Calculated properties

1. bare Cu(111) surface, surface Cu atom (bonded to 9 Cu, and to Zn of the adsorbate; 0.1 Å above the adsorbate-free surface's top heavy atom; one of 2 alike) beside intact adsorbed ZnEt2, surface coverage 0.67 nm⁻²: r²SCAN ΔSCF on r²SCAN+rVV10 geometries (remark: its lab check passed, but had no case like this; at best metastable, as a reacted form is lower) core-level Cu 2p3/2 binding energy (from the Fermi level, calibrated to one measured line) 932.69 eV, core-level Cu 2p3/2 binding-energy shift (relative to the substrate's own line) -0.11 eV, initial-state part of the Cu 2p3/2 shift (relative to the substrate's own line) -0.14 eV, final-state (screening) part of the Cu 2p3/2 shift (relative to the substrate's own line) 0.03 eV